Simulation summary

DFT-HSE06 run on CoNiSi4 (P4/mmm), Co 2p3/2 core level (remark: The crystal has few states at the Fermi level, so the lifted electron may raise that level in the supercell, and the energy with it. In r2SCAN such crystals' lines lay up to 0.8 eV above those with the electron taken out) finished: electron binding energy with the Fermi level taken as zero = 777.06 eV
DFT-HSE06 run on B2 IrAl, Al 2p3/2 core level finished: electron binding energy with the Fermi level taken as zero = 73.86 eV